At the DFT-r2SCAN level, orthorhombic ZrAl in Cmcm, orthorhombic (remark: not checked against measurements; uses lower magnetic states in which it wasn't relaxed) shows a Schottky formation energy per f.u. (isolated vacancies) of 5.23 eV, a formation energy of a well-separated antisite pair of 2.74 eV, an E_FP(Zr) for a non-interacting vacancy and interstitial of 6.96 eV and an E_FP(Al) for a non-interacting vacancy and interstitial of 4.85 eV.
According to PBEsol on r2SCAN geometries, slip on (10-10) with slip vector [0001] in hexagonal AlN in P6₃mc, hexagonal (d = 1.79 Å between the atomic planes on either side of the cut) (remark: not checked against measurements; a relaxation didn't converge; the crystal came apart on this path, so it's no barrier to slip) has an unstable stacking-fault energy, relaxed only along the normal of 5184 mJ/m².
At the transition-state theory on r2SCAN+rVV10 level, tricarbonyl(trimethylenemethane)ruthenium adsorbed on a full inhibitor layer of methanesulfonic acid (bound by MeSO3H + NH2* → CH3SO3* + NH3; 3.4 per nm²), less one molecule per cell, on a-Si₃N₄ slab terminated by NH₂ (4.3 nm⁻²) and NH (4.3 nm⁻²) (slab cell with a surface area of 1.16 nm²) (remark: not checked against measurements; one patch of a glass that a learned potential made; the slab has a lower form; with estimated vibrations) shows an Arrhenius E_a for molecular desorption at 250 °C of 0.56 eV, a base-10 logarithm of the Arrhenius A factor for non-dissociative desorption in s⁻¹ at 250 °C of 17.6, a log10[k_des,mol (s⁻¹)] at 150 °C of 10.9, a log10[k_des,mol (s⁻¹)] at 250 °C of 12.2 and a log10[k_des,mol (s⁻¹)] at 350 °C of 13.0.
At the optB88-vdW//rev-vdW-DF2 level, the reaction Ru(CO)3* → Ru(CO)2* + CO* on Ru(0001) (remark: this method puts whole depositions too far uphill) shows a reaction energy at infinite separation of the adsorbed species of -0.08 eV.
According to HSE06-D3(BJ)//r2SCAN+rVV10 with a ωB97M-V cluster correction, the reaction SiH4(g) → SiH3* + H* (dissociative adsorption) at the two atoms of one dimer (bare Si and bare Si) on Si(001)-(2×1):H surface, apart from the reacting sites (lateral cell area of 2.36 nm²) (remark: not checked against measurements) has a reactant adsorption energy (negative if bound) of -0.36 eV and a ΔE_rxn from the separated reactants to the product of -2.38 eV.
According to rev-vdW-DF2, SiHOCH(CH2N(CH3)2)(CH3) adsorbed on Ni/Si-terminated NiSi(111) (remark: the surface itself rearranges) has a shortest adsorbate-to-substrate N–Si bond distance of 2.15 Å, a shortest adsorbate-to-substrate O–Si bond distance of 1.85 Å, a shortest adsorbate-to-substrate Si–Ni bond distance of 2.30 Å, a minimum Si-Si bond length between adsorbate and surface of 2.35 Å, a d(C–C) in the adsorbate of 1.52 Å and a longest intra-adsorbate C-N bond length of 1.50 Å.
According to PBE0-D3(BJ)//ωB97X-D3(BJ), the gas-phase dissociative electron attachment e⁻ + Hf(MeCp)Me → Hf(MeCp)⁻ + CH3 (remark: not checked against measurements; a ground state's spin is unsure) has a thermodynamic energy threshold E_thr at 0 K of 2.59 eV.
At the DFT-r2SCAN level, an O atom (bonded to 3 In and 1 Zn at 2.01 to 2.50 Å) in amorphous indium-zinc oxide (2:1 In:Zn) (pristine, quenched model 1) (remark: such values missed their lab check; a learned potential made the glass) shows a NQCC C_Q for ¹⁷O of 2.71 MHz and an EFG asymmetry parameter η of 0.36.
At the DD-PBE0 on HSE06 geometries level, Fᵢ-V_{Ge} in zinc blende Si₀.₅Ge₀.₅ in F-43m, cubic (an ordered alloy, charge -1, spin 1, about Cs symmetry, nucleus: F with 1 Si at 1.63 Å, part of the defect, 2.84 Å from the atom with the most spin) shows a net unpaired spin inside the atomic Voronoi polyhedron of 0.046 electrons.
According to RPBE//r2SCAN+rVV10, the reaction O-H* + MoO2Cl2 → O-MoO2Cl* + HCl (first ligand exchange) on wurtzite ZnO(0001) with a bridging hydroxyl coverage of 5.6 OH/nm² (lateral cell area of 1.08 nm²) (remark: not checked against measurements; a more strongly bound state lies off this path; other bonds change too; the polar slab has an unscreened field) has a reactant adsorption energy (negative if bound) of -1.40 eV.
At the transition-state theory with Eckart tunneling on PW6B95-D3(BJ)//ωB97X-D3(BJ) level, the gas-phase abstraction Co(tmeda)Cl2 + CH3 → Co(tmeda)Cl + CH3Cl (tmeda: tetramethylethylenediamine) (remark: not checked against measurements) shows a common logarithm of the high-pressure limiting rate coefficient in cm³ molecule⁻¹ s⁻¹ at 100 °C of -26.0, a common logarithm of the high-pressure limiting rate coefficient in cm³ molecule⁻¹ s⁻¹ at 200 °C of -23.5, a common logarithm of the high-pressure limiting rate coefficient in cm³ molecule⁻¹ s⁻¹ at 300 °C of -21.9 and a common logarithm of the high-pressure limiting rate coefficient in cm³ molecule⁻¹ s⁻¹ at 400 °C of -20.7.
According to ωB97M-V//ωB97X-D3(BJ), the gas-phase dissociative electron attachment e⁻ + InMe2(NiPr2) → InMe(NiPr2)⁻ + CH3 (remark: not checked against measurements) has a thermodynamic energy threshold E_thr at 0 K of 1.18 eV.
At the r2SCAN+rVV10 with HSE06 band edges level, Bᵢ in greenockite (CdS) (remark: a lower state may be missing) shows a (+/0) defect level above the top of the valence band of 2.00 eV and a (+/0) defect level below the bottom of the conduction band of 0.23 eV.
At the HSE06 ΔSCF on r2SCAN+rVV10 geometries level, a surface Mg atom (bonded to 5 O; 2.2 Å below the adsorbate-free surface's top heavy atom) beside intact adsorbed SiH2Cl2 on bare (100) face of MgO (surface coverage 0.71 nm⁻²) (remark: its lab check passed, but had no case like this; a bond of the surface opens) shows a magnesium 2p3/2 core-electron binding energy shift (ΔCEBE) from the same level in the substrate of 0.50 eV.
According to LDA on r2SCAN+rVV10 geometries, a free-standing (001) slab of polar orthorhombic (Pca21) ZrO₂ with 6 cation layers (polar direction [001], HCl taken up on top and bottom (2 each per 27 Å² cell), faces identified by the polarization of the freshly cut slab) (remark: not checked against measurements; the film left that phase as it relaxed, and what it became depends on the search; rough, as the bare film leaves this phase) has a total-energy change on adsorption per HCl added to the pristine slab (negative if stabilizing) of -2.015 eV.
At the r2SCAN+rVV10 level, one Xe atom in amorphous organosilicate dielectric (SiCOH) averaging 0.67 methyl groups per silicon atom (simulated as Si₂₇C₁₈O₄₅H₅₄) (saddle-point configuration at one amorphous cell's bottleneck, nearest atom 1.74 Å from the bottleneck center in the gas-free matrix, minimum penetrant–matrix distance Xe–H 2.88 Å) (remark: the glass is a bond-switching model; the top is approximate, as no saddle converged) shows a highest harmonic vibrational wavenumber of the guest in the rigid glass of 70 cm-1 and a 2nd highest harmonic vibrational wavenumber of the guest in the rigid glass of 60 cm-1.